Simulation summary

| Formula | Space group | Case | Functional | Result | experiment |
|---|---|---|---|---|---|
| Al₂MoO₆ | P3̄1m, no. 162 | - | HSE06 | ρ_calc 4.930 g/cc; mean nearest-neighbour distance 1.895 Å; length of lattice vector a 4.744 Å; unit-cell parameter c 4.249 Å; average distance from the Mo site to its 6 nearest neighbors 1.910 Å | - |
| C₁₀H₆I₆N₂O₂ | P1̄, no. 2 | - | rVV10 | ρ_calc 3.387 g/cc; mean nearest-neighbour distance 1.420 Å; length of lattice vector a 6.433 Å; unit cell dimension b 6.608 Å; unit-cell parameter c 11.31 Å; average I-site bond length (first coordination sphere) 2.212 Å | - |
| Ca₃P₂O₈ | Cmce, no. 64 | - | r2SCAN | ρ_calc 3.123 g/cc; mean nearest-neighbour distance 1.708 Å; length of lattice vector a 6.610 Å; unit cell dimension b 11.63 Å; unit-cell parameter c 8.579 Å; average distance from the Ca site to its 6 nearest neighbors 2.368 Å | Ca3P2O8 (whitlockite, R3c): density 3.14 g/cm³ (298 K) |
| MgAu₂Ga | Fm3̄m, no. 225 | (001) plane strained biaxially by +0.8% | r2SCAN | ρ_calc 11.98 g/cc; mean nearest-neighbour distance 2.801 Å; shortest center-to-vertex distance in the Mg coordination polyhedron 2.801 Å; d_max from Mg to its first coordination shell 2.801 Å; strain component in the direction normal to (001) -1.798 % | - |
| ZnGa₆Al | P4/mmm, no. 123 | at p = 10 GPa | r2SCAN | ρ_calc 7.012 g/cc; mean nearest-neighbour distance 2.766 Å; average distance from the Zn site to its 12 nearest neighbors 2.766 Å | - |
| C₃₀H₃₆Br₂N₂S₄ | P1̄, no. 2 | - | HSE06+D3 | ρ_calc 1.477 g/cc; mean nearest-neighbour distance 1.200 Å; unit cell dimension b 9.345 Å; unit-cell parameter c 19.21 Å; average S-site bond length (first coordination sphere) 1.639 Å | - |
| Rb₂MgMnF₆ | Fm3̄m, no. 225 | AFM, alternating (111) planes | r2SCAN | ρ_calc 4.269 g/cc; mean nearest-neighbour distance 2.202 Å | - |
| Hf₆RhGa₂ | P6̄2m, no. 189 | - | r2SCAN | ρ_calc 12.42 g/cc; mean nearest-neighbour distance 2.784 Å; length of lattice vector a 7.809 Å; unit-cell parameter c 3.324 Å; average distance from the Ga site to its 9 nearest neighbors 2.911 Å | - |
| MoFeB₂ | Pnma, no. 62 | - | r2SCAN | ρ_calc 7.856 g/cc; mean nearest-neighbour distance 1.976 Å; length of lattice vector a 5.224 Å; unit cell dimension b 3.184 Å; unit-cell parameter c 8.815 Å; average distance from the Fe site to its 5 nearest neighbors 2.029 Å | - |
| Ni₂CuZn | Fm3̄m, no. 225 | - | r2SCAN | ρ_calc 9.140 g/cc; mean nearest-neighbour distance 2.440 Å; length of lattice vector a 5.636 Å; average distance from the Zn site to its 8 nearest neighbors 2.440 Å | - |
| CuGaSeS | P4̄, no. 81 | - | r2SCAN | ρ_calc 5.027 g/cc; mean nearest-neighbour distance 2.335 Å; length of lattice vector a 5.465 Å; unit-cell parameter c 10.81 Å; average distance from the Ga site to its 4 nearest neighbors 2.364 Å | - |
| Ca₂LaRuO₆ | C2/m, no. 12 | - | HSE06 | ρ_calc 4.999 g/cc; mean nearest-neighbour distance 2.073 Å; length of lattice vector a 9.801 Å; unit cell dimension b 5.822 Å; unit-cell parameter c 5.760 Å; ∠(a, c) of the conventional cell 122.7 degrees | - |
| Ca₃ZnO | Pm3̄m, no. 221 | (110) plane strained biaxially by +2% | r2SCAN | ρ_calc 2.934 g/cc; mean nearest-neighbour distance 2.610 Å; shortest center-to-vertex distance in the O coordination polyhedron 2.414 Å; d_max from O to its first coordination shell 2.450 Å; strain component in the direction normal to (110) -1.040 % | - |
| Bi2LaGaO6 | R3 | - | HSE06 | ρ_calc 7.986 g/cc; mean nearest-neighbour distance 2.109 Å; length of lattice vector a 5.929 Å; unit-cell parameter c 14.80 Å; average distance from the Ga site to its 6 nearest neighbors 2.056 Å | - |
| Ag₁₀Au₂In₃Bi | Pmmm, no. 47 | - | r2SCAN | ρ_calc 11.10 g/cc; mean nearest-neighbour distance 2.936 Å; length of lattice vector a 5.923 Å; unit cell dimension b 5.963 Å; unit-cell parameter c 8.578 Å; average distance from the Ag site to its 12 nearest neighbors 2.992 Å | - |
| InAl₂B₂As₅ | P1, no. 1 | ordering with P1 symmetry, 63% of pairs unlike | HSE06 | ρ_calc 4.781 g/cc; mean nearest-neighbour distance 2.214 Å; length of lattice vector a 6.597 Å; unit cell dimension b 6.605 Å; unit-cell parameter c 10.12 Å | - |
| Sr₃Ca₃As₄Bi₂ | P6̄2m, no. 189 | - | r2SCAN | ρ_calc 4.816 g/cc; mean nearest-neighbour distance 2.923 Å; length of lattice vector a 8.269 Å; unit-cell parameter c 6.409 Å; average Bi-site bond length (first coordination sphere) 3.001 Å | - |
| V₂GaO₆ | C2/m, no. 12 | - | r2SCAN | ρ_calc 4.692 g/cc; mean nearest-neighbour distance 1.783 Å; length of lattice vector a 9.319 Å; unit cell dimension b 3.490 Å; unit-cell parameter c 6.400 Å; ∠(a, c) of the conventional cell 114.5 degrees | - |
| Ta₂AlWN₂ | P2₁/m, no. 11 | - | r2SCAN | ρ_calc 13.47 g/cc; mean nearest-neighbour distance 2.225 Å; length of lattice vector a 5.939 Å; unit cell dimension b 3.098 Å; unit-cell parameter c 8.048 Å; ∠(a, c) of the conventional cell 90.36 degrees | - |
| AgNCO | Pm, no. 6 | ordering with Pm symmetry, 100% of pairs unlike | r2SCAN+D3(BJ) | ρ_calc 4.419 g/cc; mean nearest-neighbour distance 1.467 Å | - |
| TiW₄Si₃C₈ | P3m1, no. 156 | - | r2SCAN | ρ_calc 8.354 g/cc; mean nearest-neighbour distance 1.951 Å; length of lattice vector a 3.141 Å; unit-cell parameter c 22.42 Å; average distance from the Ti site to its 4 nearest neighbors 2.016 Å | - |
| BiTe | Fm-3m | - | r2SCAN | ρ_calc 8.262 g/cc; mean nearest-neighbour distance 3.234 Å; length of lattice vector a 6.468 Å; average distance from the Bi site to its 6 nearest neighbors 3.234 Å | a = 6.47 Å (halite, 298 K); BiTe (tsumoite, hexagonal, P-3m1): density 8.16 g/cm³ |
| TiCo₂Ge | Pm3̄m, no. 221 | - | r2SCAN | ρ_calc 7.912 g/cc; mean nearest-neighbour distance 2.528 Å; length of lattice vector a 5.849 Å | - |
| HgVS₂ | Pmc2₁, no. 26 | AFM, alternating (100) planes | rVV10 | ρ_calc 6.383 g/cc; mean nearest-neighbour distance 2.485 Å | - |